Simulation summary

| formula | case | theory | shortest bond length from Os to oxo [Å] | longest bond length from Os to oxo [Å] | Os–O(hydroxide) bond distance [Å] |
|---|---|---|---|---|---|
| [OsO<sub>4</sub>(OH)<sub>2</sub>]2- in aqueous media | distorted octahedral, singlet | B3LYP-D4/C-PCM with no outer waters | 1.749 | 1.776 | 2.130 |